Simulation summary

Crystal; Space group; Functional; Result
double perovskite Sr2SmSbO6; -; r²SCAN; "√⟨u_a²⟩ of Sb at 298 K 0.054 angstrom; root mean square displacement (RMSD) of Sb along the crystallographic b axis at 298 K 0.053 angstrom; root mean square atomic displacement (Sb, ∥ c, 298 K) 0.053 angstrom; √⟨u_a²⟩ of O at 298 K 0.090 angstrom; root mean square displacement (RMSD) of O along the crystallographic b axis at 298 K 0.092 angstrom; root mean square atomic displacement (O, ∥ c, 298 K) 0.092 angstrom"
Ag1 F6 Sc1 Zn1; P-31c, trigonal; r²SCAN; "root mean square atomic displacement (F, ∥ c, 298 K) 0.162 angstrom; 298 K rms displacement ⟨u_⊥c²⟩^(1/2) of fluorine atoms 0.144 angstrom"
In2 Se4 Zn1; P-42m, tetragonal; r2SCAN+rVV10; "root mean square atomic displacement (Zn, ∥ c, 298 K) 0.117 angstrom; 298 K rms displacement ⟨u_⊥c²⟩^(1/2) of zinc atoms 0.129 angstrom; root mean square atomic displacement (In, ∥ c, 298 K) 0.119 angstrom; 298 K rms displacement ⟨u_⊥c²⟩^(1/2) of indium atoms 0.111 angstrom; root mean square atomic displacement (Se, ∥ c, 298 K) 0.110 angstrom; 298 K rms displacement ⟨u_⊥c²⟩^(1/2) of selenium atoms 0.115 angstrom"
As6 Ca1 O24 Ti4; R-3, rhombohedral; r²SCAN; "root mean square atomic displacement (O, ∥ c, 298 K) 0.117 angstrom; 298 K rms displacement ⟨u_⊥c²⟩^(1/2) of oxygen atoms 0.110 angstrom"
Ba1 Mn2 O4; P2_1/m, monoclinic; r2SCAN+U; "√⟨u_a²⟩ of Ba at 298 K 0.099 angstrom; root mean square displacement (RMSD) of Ba along the crystallographic b axis at 298 K 0.090 angstrom; root mean square atomic displacement (Ba, ∥ c, 298 K) 0.077 angstrom; √⟨u_a²⟩ of Mn at 298 K 0.061 angstrom; root mean square displacement (RMSD) of Mn along the crystallographic b axis at 298 K 0.092 angstrom; root mean square atomic displacement (Mn, ∥ c, 298 K) 0.069 angstrom"
Ba1 La2 S5 Zn1; I4/mcm, tetragonal; r²SCAN; "root mean square atomic displacement (Ba, ∥ c, 298 K) 0.113 angstrom; 298 K rms displacement ⟨u_⊥c²⟩^(1/2) of barium atoms 0.113 angstrom; root mean square atomic displacement (La, ∥ c, 298 K) 0.093 angstrom; 298 K rms displacement ⟨u_⊥c²⟩^(1/2) of lanthanum atoms 0.084 angstrom; root mean square atomic displacement (Zn, ∥ c, 298 K) 0.079 angstrom; 298 K rms displacement ⟨u_⊥c²⟩^(1/2) of zinc atoms 0.103 angstrom"
Cr3 Cu1 O16 P4; Pm, monoclinic; r2SCAN+U; "√⟨u_a²⟩ of P at 298 K 0.064 angstrom; root mean square displacement (RMSD) of P along the crystallographic b axis at 298 K 0.062 angstrom; root mean square atomic displacement (P, ∥ c, 298 K) 0.057 angstrom; √⟨u_a²⟩ of O at 298 K 0.077 angstrom; root mean square displacement (RMSD) of O along the crystallographic b axis at 298 K 0.081 angstrom; root mean square atomic displacement (O, ∥ c, 298 K) 0.076 angstrom"
YAlWO6; P-31c; r²SCAN; "root mean square atomic displacement (Y, ∥ c, 298 K) 0.064 angstrom; 298 K rms displacement ⟨u_⊥c²⟩^(1/2) of yttrium atoms 0.081 angstrom; root mean square atomic displacement (Al, ∥ c, 298 K) 0.077 angstrom; 298 K rms displacement ⟨u_⊥c²⟩^(1/2) of aluminum atoms 0.062 angstrom; root mean square atomic displacement (W, ∥ c, 298 K) 0.070 angstrom; 298 K rms displacement ⟨u_⊥c²⟩^(1/2) of tungsten atoms 0.055 angstrom"
K1 O4 Sr1 V1; P2_12_12_1, orthorhombic; r²SCAN; "√⟨u_a²⟩ of K at 298 K 0.122 angstrom; root mean square displacement (RMSD) of K along the crystallographic b axis at 298 K 0.104 angstrom; root mean square atomic displacement (K, ∥ c, 298 K) 0.125 angstrom; √⟨u_a²⟩ of Sr at 298 K 0.094 angstrom; root mean square displacement (RMSD) of Sr along the crystallographic b axis at 298 K 0.086 angstrom; root mean square atomic displacement (Sr, ∥ c, 298 K) 0.087 angstrom"
enargite-type Cu3PS4; -; r²SCAN; "√⟨u_a²⟩ of S at 298 K 0.089 angstrom; root mean square displacement (RMSD) of S along the crystallographic b axis at 298 K 0.089 angstrom; root mean square atomic displacement (S, ∥ c, 298 K) 0.084 angstrom"
Co1 Ta1 Te2; P3m1, trigonal; r2SCAN+rVV10; "root mean square atomic displacement (Co, ∥ c, 298 K) 0.085 angstrom; 298 K rms displacement ⟨u_⊥c²⟩^(1/2) of cobalt atoms 0.071 angstrom; root mean square atomic displacement (Ta, ∥ c, 298 K) 0.088 angstrom; 298 K rms displacement ⟨u_⊥c²⟩^(1/2) of tantalum atoms 0.066 angstrom; root mean square atomic displacement (Te, ∥ c, 298 K) 0.085 angstrom; 298 K rms displacement ⟨u_⊥c²⟩^(1/2) of tellurium atoms 0.081 angstrom"
MnP-type MoAs; Pnma; r²SCAN; "√⟨u_a²⟩ of Mo at 298 K 0.060 angstrom; root mean square displacement (RMSD) of Mo along the crystallographic b axis at 298 K 0.069 angstrom; root mean square atomic displacement (Mo, ∥ c, 298 K) 0.059 angstrom; √⟨u_a²⟩ of As at 298 K 0.066 angstrom; root mean square displacement (RMSD) of As along the crystallographic b axis at 298 K 0.063 angstrom; root mean square atomic displacement (As, ∥ c, 298 K) 0.065 angstrom"
Ag1 Ba1 La1 Se1 Te2; Cmcm, orthorhombic; r2SCAN+rVV10; "√⟨u_a²⟩ of La at 298 K 0.088 angstrom; root mean square displacement (RMSD) of La along the crystallographic b axis at 298 K 0.104 angstrom; root mean square atomic displacement (La, ∥ c, 298 K) 0.091 angstrom; √⟨u_a²⟩ of Te at 298 K 0.102 angstrom; root mean square displacement (RMSD) of Te along the crystallographic b axis at 298 K 0.100 angstrom; root mean square atomic displacement (Te, ∥ c, 298 K) 0.107 angstrom"
Na2 Ni1 O2; Cmc2_1, orthorhombic; r2SCAN+U; "√⟨u_a²⟩ of O at 298 K 0.079 angstrom; root mean square displacement (RMSD) of O along the crystallographic b axis at 298 K 0.091 angstrom; root mean square atomic displacement (O, ∥ c, 298 K) 0.104 angstrom"
Ba1 Mn3 O14 P4; P2_1/c, monoclinic; r2SCAN+U; "√⟨u_a²⟩ of P at 298 K 0.072 angstrom; root mean square displacement (RMSD) of P along the crystallographic b axis at 298 K 0.078 angstrom; root mean square atomic displacement (P, ∥ c, 298 K) 0.069 angstrom; √⟨u_a²⟩ of O at 298 K 0.094 angstrom; root mean square displacement (RMSD) of O along the crystallographic b axis at 298 K 0.098 angstrom; root mean square atomic displacement (O, ∥ c, 298 K) 0.094 angstrom"
BaCaRu2O8; R-3; r²SCAN; "root mean square atomic displacement (Ba, ∥ c, 298 K) 0.111 angstrom; 298 K rms displacement ⟨u_⊥c²⟩^(1/2) of barium atoms 0.160 angstrom; root mean square atomic displacement (Ca, ∥ c, 298 K) 0.128 angstrom; 298 K rms displacement ⟨u_⊥c²⟩^(1/2) of calcium atoms 0.122 angstrom; root mean square atomic displacement (Ru, ∥ c, 298 K) 0.132 angstrom; 298 K rms displacement ⟨u_⊥c²⟩^(1/2) of ruthenium atoms 0.104 angstrom"
Ba1 Cu1 O4; P-1, triclinic; r²SCAN; "√⟨u_a²⟩ of O at 298 K 0.126 angstrom; root mean square displacement (RMSD) of O along the crystallographic b axis at 298 K 0.111 angstrom; root mean square atomic displacement (O, ∥ c, 298 K) 0.136 angstrom"
Ba2Cd(BO3)2; C2/m; r²SCAN; "√⟨u_a²⟩ of Ba at 298 K 0.078 angstrom; root mean square displacement (RMSD) of Ba along the crystallographic b axis at 298 K 0.085 angstrom; root mean square atomic displacement (Ba, ∥ c, 298 K) 0.103 angstrom; √⟨u_a²⟩ of Cd at 298 K 0.091 angstrom; root mean square displacement (RMSD) of Cd along the crystallographic b axis at 298 K 0.079 angstrom; root mean square atomic displacement (Cd, ∥ c, 298 K) 0.086 angstrom"
Mg2 O8 Rh3; C2/m, monoclinic; r²SCAN; "√⟨u_a²⟩ of O at 298 K 0.086 angstrom; root mean square displacement (RMSD) of O along the crystallographic b axis at 298 K 0.075 angstrom; root mean square atomic displacement (O, ∥ c, 298 K) 0.080 angstrom"
Al1 In2 Mo1 O6; R3, rhombohedral; r2SCAN+U; "root mean square atomic displacement (In, ∥ c, 298 K) 0.068 angstrom; 298 K rms displacement ⟨u_⊥c²⟩^(1/2) of indium atoms 0.059 angstrom; root mean square atomic displacement (Al, ∥ c, 298 K) 0.065 angstrom; 298 K rms displacement ⟨u_⊥c²⟩^(1/2) of aluminum atoms 0.060 angstrom; root mean square atomic displacement (Mo, ∥ c, 298 K) 0.057 angstrom; 298 K rms displacement ⟨u_⊥c²⟩^(1/2) of molybdenum atoms 0.052 angstrom"
O6 Pt1 Sb1 Zn1; P-31c, trigonal; r²SCAN; "root mean square atomic displacement (O, ∥ c, 298 K) 0.081 angstrom; 298 K rms displacement ⟨u_⊥c²⟩^(1/2) of oxygen atoms 0.076 angstrom"
Ga1 Li1 O8 W2; P2/c, monoclinic; r²SCAN; "√⟨u_a²⟩ of Li at 298 K 0.131 angstrom; root mean square displacement (RMSD) of Li along the crystallographic b axis at 298 K 0.143 angstrom; root mean square atomic displacement (Li, ∥ c, 298 K) 0.125 angstrom; √⟨u_a²⟩ of Ga at 298 K 0.072 angstrom; root mean square displacement (RMSD) of Ga along the crystallographic b axis at 298 K 0.073 angstrom; root mean square atomic displacement (Ga, ∥ c, 298 K) 0.064 angstrom"
As1 La1 P4; P2_1/m, monoclinic; r²SCAN; "√⟨u_a²⟩ of La at 298 K 0.106 angstrom; root mean square displacement (RMSD) of La along the crystallographic b axis at 298 K 0.086 angstrom; root mean square atomic displacement (La, ∥ c, 298 K) 0.085 angstrom; √⟨u_a²⟩ of As at 298 K 0.110 angstrom; root mean square displacement (RMSD) of As along the crystallographic b axis at 298 K 0.094 angstrom; root mean square atomic displacement (As, ∥ c, 298 K) 0.098 angstrom"
Cs2 F6 Mn1 Na1; I4/mmm, tetragonal; r2SCAN+U; "root mean square atomic displacement (Cs, ∥ c, 298 K) 0.113 angstrom; 298 K rms displacement ⟨u_⊥c²⟩^(1/2) of cesium atoms 0.113 angstrom; root mean square atomic displacement (Na, ∥ c, 298 K) 0.111 angstrom; 298 K rms displacement ⟨u_⊥c²⟩^(1/2) of sodium atoms 0.144 angstrom; root mean square atomic displacement (Mn, ∥ c, 298 K) 0.091 angstrom; 298 K rms displacement ⟨u_⊥c²⟩^(1/2) of manganese atoms 0.094 angstrom"
Al1 Cr1 La3 S7; P2_1, monoclinic; r²SCAN; "√⟨u_a²⟩ of La at 298 K 0.088 angstrom; root mean square displacement (RMSD) of La along the crystallographic b axis at 298 K 0.105 angstrom; root mean square atomic displacement (La, ∥ c, 298 K) 0.088 angstrom; √⟨u_a²⟩ of Al at 298 K 0.097 angstrom; root mean square displacement (RMSD) of Al along the crystallographic b axis at 298 K 0.082 angstrom; root mean square atomic displacement (Al, ∥ c, 298 K) 0.096 angstrom"
ordered Ba0.75Sr0.25O; Cmmm, orthorhombic; r²SCAN; "√⟨u_a²⟩ of Ba at 298 K 0.094 angstrom; root mean square displacement (RMSD) of Ba along the crystallographic b axis at 298 K 0.094 angstrom; root mean square atomic displacement (Ba, ∥ c, 298 K) 0.092 angstrom; √⟨u_a²⟩ of Sr at 298 K 0.093 angstrom; root mean square displacement (RMSD) of Sr along the crystallographic b axis at 298 K 0.093 angstrom; root mean square atomic displacement (Sr, ∥ c, 298 K) 0.099 angstrom"
Ba2 S7 Si2 Zn1; C2/c, monoclinic; r2SCAN+rVV10; "√⟨u_a²⟩ of Ba at 298 K 0.116 angstrom; root mean square displacement (RMSD) of Ba along the crystallographic b axis at 298 K 0.116 angstrom; root mean square atomic displacement (Ba, ∥ c, 298 K) 0.114 angstrom; √⟨u_a²⟩ of Zn at 298 K 0.107 angstrom; root mean square displacement (RMSD) of Zn along the crystallographic b axis at 298 K 0.111 angstrom; root mean square atomic displacement (Zn, ∥ c, 298 K) 0.101 angstrom"
Bi1 Co1 O5 P1; P2_1/c, monoclinic; r2SCAN+U; "√⟨u_a²⟩ of P at 298 K 0.078 angstrom; root mean square displacement (RMSD) of P along the crystallographic b axis at 298 K 0.066 angstrom; root mean square atomic displacement (P, ∥ c, 298 K) 0.072 angstrom; √⟨u_a²⟩ of O at 298 K 0.100 angstrom; root mean square displacement (RMSD) of O along the crystallographic b axis at 298 K 0.093 angstrom; root mean square atomic displacement (O, ∥ c, 298 K) 0.099 angstrom"
Mn2 Se4 Sn1; Pnma, orthorhombic; r2SCAN+rVV10; "√⟨u_a²⟩ of Mn at 298 K 0.129 angstrom; root mean square displacement (RMSD) of Mn along the crystallographic b axis at 298 K 0.132 angstrom; root mean square atomic displacement (Mn, ∥ c, 298 K) 0.125 angstrom; √⟨u_a²⟩ of Sn at 298 K 0.113 angstrom; root mean square displacement (RMSD) of Sn along the crystallographic b axis at 298 K 0.113 angstrom; root mean square atomic displacement (Sn, ∥ c, 298 K) 0.089 angstrom"
In1 Sb1 Te2; R3m, rhombohedral; r2SCAN+rVV10; "root mean square atomic displacement (In, ∥ c, 298 K) 0.168 angstrom; 298 K rms displacement ⟨u_⊥c²⟩^(1/2) of indium atoms 0.165 angstrom; root mean square atomic displacement (Sb, ∥ c, 298 K) 0.135 angstrom; 298 K rms displacement ⟨u_⊥c²⟩^(1/2) of antimony atoms 0.130 angstrom; root mean square atomic displacement (Te, ∥ c, 298 K) 0.132 angstrom; 298 K rms displacement ⟨u_⊥c²⟩^(1/2) of tellurium atoms 0.126 angstrom"
LuCoGa5; P4/mmm; r²SCAN; "root mean square atomic displacement (Lu, ∥ c, 298 K) 0.066 angstrom; 298 K rms displacement ⟨u_⊥c²⟩^(1/2) of lutetium atoms 0.066 angstrom; root mean square atomic displacement (Co, ∥ c, 298 K) 0.076 angstrom; 298 K rms displacement ⟨u_⊥c²⟩^(1/2) of cobalt atoms 0.068 angstrom; root mean square atomic displacement (Ga, ∥ c, 298 K) 0.083 angstrom; 298 K rms displacement ⟨u_⊥c²⟩^(1/2) of gallium atoms 0.090 angstrom"
K2MnS2; Ibam; r2SCAN+rVV10; "√⟨u_a²⟩ of S at 298 K 0.144 angstrom; root mean square displacement (RMSD) of S along the crystallographic b axis at 298 K 0.135 angstrom; root mean square atomic displacement (S, ∥ c, 298 K) 0.117 angstrom"